- Nb12Pd3In (Pmmm): r²SCAN plasma frequency 2.42 eV, rms Fermi velocity 1.77 ×10⁵ m/s, resistivity times mean free path 17.1 ×10⁻¹⁶ Ω m², lowest plasma frequency 2.02 eV, highest plasma frequency 2.77 eV, resistivity times mean free path along best axis 13.7 ×10⁻¹⁶ Ω m²